First-principles data

r2SCAN meta-GGA run on BiInO3 (space group Pna21) finished: mean linear thermal expansion at 300 K = 9.7 ppm/K, mean linear thermal expansion from 300 to 1000 K = 10.4 ppm/K, fully quasi harmonic thermal expansion at 300 K = 10.2 ppm/K, mean Gruneisen parameter at 300 K = 1.15, thermal pressure at 300 K = 2.8 MPa/K, zero point swelling = 0.47 % of volume
r2SCAN meta-GGA run on 3R-calcium disilicide finished: mean linear thermal expansion at 300 K = 9.1 ppm/K, mean linear thermal expansion from 300 to 1000 K = 10.0 ppm/K, fully quasi harmonic thermal expansion at 300 K = 9.4 ppm/K, mean Gruneisen parameter at 300 K = 1.10, thermal pressure at 300 K = 1.8 MPa/K, zero point swelling = 0.58 % of volume